| Crystal | Space group | Method | Elastic Debye temperature [K] |
|---|---|---|---|
| CsBiSSe | R3m | DFT (PBEsol) | 195.0 |
| orthorhombic K2O | Pnma | BEEF-vdW | 247.8 |
| orthorhombic Al2Ba3Ge2 | Immm | DFT (PBEsol) | 223.5 |
| tetragonal MgN4SiY2 | I-42m | DFT (r2SCAN) | 405.9 |